According to r2SCAN, a Sc2GaGe(001) slab (Amm2) (terminated by Sc over Ge and, on the other side, terminated by Sc over Ga) has an avg. surface energy γ_s of 1.06 J m-2 and a tensile surface stress averaged over both faces and all in-plane directions of 0.8 N/m.
At the r2SCAN level, a V3Se4(40-1) slab (C2/m) (terminated by Se over VSe (out of VSe2) and V and, on the other side, terminated by Se (out of VSe2) over V, Se and V) shows an avg. surface energy γ_s of 0.86 J m-2 and a tensile surface stress averaged over both faces and all in-plane directions of 0.3 N/m.
According to r2SCAN, a CaPd3P(011) slab (Aea2) (terminated by half a plane of Pd over Pd and PdP and, on the other side, terminated by half a plane of Pd over Pd and P) has an avg. surface energy γ_s of 1.28 J m-2 and a tensile surface stress averaged over both faces and all in-plane directions of 1.0 N/m.
At the r2SCAN level, a Ta2FeB2(100) slab (P4/mbm) (terminated by Fe over B and, on the other side, terminated by B over Ta) shows an avg. surface energy γ_s of 3.51 J m-2 and a tensile surface stress averaged over both faces and all in-plane directions of 2.7 N/m.
According to r²SCAN+rVV10, the (111) surface of rock-salt SnSb (Fm-3m) (ending in Sb over Sn and, on the other side, ending in Sn over Sb) has an avg. surface energy γ_s of 0.70 J m-2 and a tensile surface stress averaged over both faces and all in-plane directions of 1.4 N/m.
According to r²SCAN+rVV10, a Hg4TeSe3(100) slab (Pmn21) (terminated by Hg2TeSe over Hg2Se2 and, on the other side, terminated by Hg2Se2 over Hg2TeSe) has an avg. surface energy γ_s of 0.24 J m-2 and a tensile surface stress averaged over both faces and all in-plane directions of 0.2 N/m.
According to r2SCAN, a Cu2ZnGeTe2S2(001) slab (Fmm2) (terminated by half a plane of Cu over 2 S and, on the other side, terminated by half a plane of Cu over 2 Te) has an avg. surface energy γ_s of 0.44 J m-2 and a tensile surface stress averaged over both faces and all in-plane directions of -0.5 N/m.
At the r²SCAN+rVV10 level, a C4H14CdCl4N2(011) slab (P21/c) (terminated by Cl over Cd2Cl2 and, on the other side, terminated by HCl over H) shows an avg. surface energy γ_s of 0.32 J m-2, an occupied surface-state energy relative to the VBM of 0.52 eV and a tensile surface stress averaged over both faces and all in-plane directions of 0.0 N/m.
According to r2SCAN, a L10 FeNi(100) slab (terminated by Fe over Ni and, on the other side, terminated by Ni over Fe) has an avg. surface energy γ_s of 2.57 J m-2 and a tensile surface stress averaged over both faces and all in-plane directions of 1.0 N/m.
According to r2SCAN, a DyZn12(100) slab (I4/mmm) (terminated by half a plane of Zn over Zn and 4 Zn and, on the other side, terminated by half a plane of Zn over DyZn4) has an avg. surface energy γ_s of 1.18 J m-2 and a tensile surface stress averaged over both faces and all in-plane directions of 1.3 N/m.
At the r2SCAN level, a Mn(211) slab (I-43m) (terminated by 5 Mn (out of 6 Mn) over 2 Mn and, on the other side, terminated by Mn (out of 6 Mn) over Mn) shows an avg. surface energy γ_s of 1.62 J m-2 and a tensile surface stress averaged over both faces and all in-plane directions of 1.6 N/m.
According to r2SCAN, a LuCu5(100) slab (F-43m) (terminated by 2 Cu over Lu and, on the other side, terminated by Cu over 2 Cu) has an avg. surface energy γ_s of 1.62 J m-2 and a tensile surface stress averaged over both faces and all in-plane directions of 0.7 N/m.